r²SCAN predicts that Mg6Rh5Bi [Immm] has a Fermi-level density of states of 0.30 per eV per atom.

r²SCAN gives La2Ni15Au2 [R-3m] a Ni-site μ_spin magnitude (incl. SOC) of 0.55 μ_B and a total spin magnetic moment with spin-orbit coupling of 6.86 μB per formula unit.